First-principles data

| Crystal | Space group | System | Theory | Remark | Result | lab value |
|---|---|---|---|---|---|---|
| Mn3Zn2Al | P4/mmm | - | PBE | without LO-TO splitting | maximum zone-center phonon frequency (no LO-TO splitting) 306 cm⁻¹ | - |
| W2Mo2SSe7 | P3m1 | neutral tungsten-on-molybdenum antisite (site 2 of 2), simulation box of 36 atoms | LDA | - | computed widest gap in the density of states around E_F 0.677 eV; computed energy separation between the highest filled and lowest empty states 0.677 eV | - |
| ordered NaCl0.5Br0.5 | R-3m | (11-20) facet, film thickness 8.0 Å | PET-OMat-S+D3(BJ) (machine-learned potential) | - | specific surface energy 0.4 J/m2 | - |
| PdTeSe | P3m1 | neutral vacant tellurium site, 27-atom supercell, referenced to the pure elements | PET-OMat-S (machine-learned potential) | - | defect formation enthalpy ΔH_f 1.4 eV | - |
| ordered In0.5Al0.5N | R-3m | (11-20) facet, film thickness 6.2 Å | HSEsol | - | computed minimum vertical band gap 0.356 eV | In0.5Al0.5N (alloy, wurtzite, P63mc): optical gap 2.56 eV (film, sputtered on sapphire, degenerate n-type 10^20-10^21 cm-3, Burstein-Moss shifted) |
| rock-salt ScN | - | - | revPBE | - | D(E) averaged from about 0.2 eV below to about 0.2 eV above E_F 0.021 states/eV per atom | - |
| orthorhombic MgSiN2 | Pna2_1 | (100) facet, film thickness 5.3 Å | PW91 | - | IP 4.9 eV | - |
| Co3Ni5Ge5Si3 | Pm | - | SevenNet-0 (machine-learned potential) | - | Voigt–Reuss–Hill shear modulus 37.44 GPa; Hill-averaged Young's modulus 103.7 GPa; max. Γ phonon freq. (computed cell) 351.6 cm⁻¹; VRH Poisson's ratio 0.385; polycrystalline longitudinal sound velocity 5.194 km/s; shear sound speed (polycrystalline) 2.248 km/s | - |
| In2Ga2S2TeSe | P31m | neutral sulfur-on-indium antisite (next to 1 In, 1 Se and 2 Te), simulation box of 24 atoms | PBE+D3(BJ) | doubtful | total magnetic moment per cell 0.205 μ_B; maximum site-projected spin moment 0.058 μ_B | - |
| LaMnAs | - | (100) film, about 8 Å thick (on the ordered crystal's own axes) | PBE+U | - | electron work function 2.7 eV | - |
| GaSe | - | neutral Ga vacancy in a sheet, 32-atom cell | HSE06 | doubtful | IP 6.0 eV | - |
| ordered Mg0.5Zn0.5O | P3m1 | (11-20) facet, film thickness 4.9 Å | PBEsol | - | computed bandgap 2.3 eV | Mg0.5Zn0.5O (alloy): band gap 4.5 eV (film, metastable solid solution) |